First-principles data

| formula | method | remark | W_sep (to plain, relaxed crystal faces) [J m⁻²] | energy per unit area to cleave the defect-free crystal along the boundary planes [J m⁻²] |
|---|---|---|---|---|
| (410)[001] symmetric tilt CSL boundary (Σ = 17) in diamond-lattice C | DFT-r2SCAN | not checked against measurements | 7.34 | 11.41 |
| the Σ19 (532)[-111] symmetric tilt grain boundary in bcc W | DFT-r2SCAN | not checked against measurements | 5.32 | 7.62 |